Simulation summary

## monoclinic CuO (C2/c)
Boltzmann equation in r2SCAN+U results
remark: without scattering by spins
ratio of the best direction's lattice thermal conductivity to the worst's at 300 K by the Boltzmann equation in r2SCAN+U: 2.17
lattice thermal conductivity in its worst direction at 300 K by the Boltzmann equation in r2SCAN+U: 31.72 W/(m K)
mean lattice thermal conductivity in r2SCAN+U at 300 K: 48.4 W/(m K)
measured: thermal conductivity = 17.65 W/(m K) (300 K)